## monoclinic ZnCu₂GeTe₃Se (space group Cm)
AM05 results
remark: doubtful: it includes the strain energy of another functional's geometry
energy of mixing from Cu2ZnGeTe4 and Cu2ZnGeSe4 in the I-42m structure: 7.262 meV/atom

## orthorhombic ZnCu₂GeTe₂Se₂ (space group Fmm2)
vdW-DF3-opt2 results
remark: doubtful: it includes the strain energy of another functional's geometry
energy of mixing from Cu2ZnGeTe4 and Cu2ZnGeSe4 in the I-42m structure: 19.92 meV/atom